ZnNbTi<sub>2</sub> (#225) | PET-OMat-S (machine-learned potential) | Hill-averaged shear modulus G<sub>H</sub> 34.21 GPa | modulus of elasticity (Hill average) 93.80 GPa | C<sub>11</sub> 142.5 GPa | C<sub>12</sub> 110.2 GPa | C<sub>44</sub> 56.16 GPa | Poisson's ratio (Voigt–Reuss–Hill average) 0.371
CdMgSSe (#156), biaxially strained by +3% in the (0001) plane | r²SCAN | lowest q = 0 optical phonon frequency ν<sub>opt</sub> (minus sign if imaginary) 29.74 cm⁻¹ | mean electronic dielectric constant ε<sub>∞</sub> 4.854 | isotropically averaged refractive index n(λ → ∞) 2.203